First-principles data

| Compound | Space group | Theory | Incompressibility [GPa] |
|---|---|---|---|
| CdRh$_2$Se$_4$ | Fd$\bar{3}$m, no. 227 | r²SCAN | 91 |
| HoRuGe | Pnma, no. 62 | r²SCAN | 136 |
| ZnPd3O7 | P-1 | r²SCAN | 107 |
| Li$_2$PtIn | P6$_3$/mmc, no. 194 | r²SCAN | 62 |
| Pd2GeP2Se | P-1 | r2SCAN+rVV10 | 96 |
| MoO2F | Imma | r²SCAN | 189 |
| Li$_3$MgZrNb$_3$W$_4$O$_{24}$ | R3, no. 146 | r²SCAN | 100 |
| MoCoP | Pnma, no. 62 | r²SCAN | 265 |
| ordered Mg$_{0.5}$Zn$_{0.5}$Se | R3m, no. 160 | r2SCAN+rVV10 | 58 |
| ZnIn$_2$Se$_4$ | I$\bar{4}$, no. 82 | r2SCAN+rVV10 | 38 |
| TiSnCl$_6$ | R$\bar{3}$, no. 148 | r2SCAN+rVV10 | 27 |
| Ni5Zn3 | Cmmm | r²SCAN | 181 |
| Ti$_6$HgB$_8$C | R3m, no. 160 | r²SCAN | 215 |
| MnRuSn | P4/nmm, no. 129 | r²SCAN | 91 |
| Ba$_2$OS | R$\bar{3}$m, no. 166 | r2SCAN+rVV10 | 58 |
| Ag$_3$In$_8$Ga | I4/mmm, no. 139 | r²SCAN | 53 |
| Cu4Ge | I4/m | r²SCAN | 148 |
| K$_2$Cd$_6$Te$_7$ | P4$_2$nm, no. 102 | r2SCAN+rVV10 | 24 |
| HgSe$_4$ | P3$_1$21, no. 152 | r2SCAN+rVV10 | 23 |
| ZnAl$_2$SnN$_4$ | I$\bar{4}$, no. 82 | r²SCAN | 182 |
| Rb$_3$Cd$_7$TlIn$_3$Sb$_{13}$ | Cm, no. 8 | r2SCAN+rVV10 | 39 |
| Sc$_2$TiNbCN$_3$ | P6$_3$mc, no. 186 | GGA-PBEsol | 260 |
| Nd$_2$CoGe$_2$ | C2/m, no. 12 | r²SCAN | 68 |
| Fe$_2$PdPt | P4/mmm, no. 123 | r²SCAN | 199 |
| Mg$_3$Nb$_2$O$_8$ | C2/m, no. 12 | r²SCAN | 118 |
| Mn$_2$Ga$_3$CrO$_8$ | R$\bar{3}$m, no. 166 | r2SCAN+U | 185 |
| CsTaBr6 | R-3 | r2SCAN+rVV10 | 15 |
| Pt$_2$TiO$_6$ | Pmn2$_1$, no. 31 | r2SCAN+U | 236 |
| ordered Hf$_{0.25}$Ti$_{0.75}$O$_2$ | P$\bar{1}$, no. 2 | r²SCAN | 147 |
| ScGaO$_3$ | P6$_3$cm, no. 185 | r²SCAN | 198 |
| CaMn(CO$_3$)$_2$ | R$\bar{3}$, no. 148 | r2SCAN+U | 96 |
| Li$_{18}$BeCl$_{20}$ | P$\bar{4}$2m, no. 111 | r²SCAN | 25 |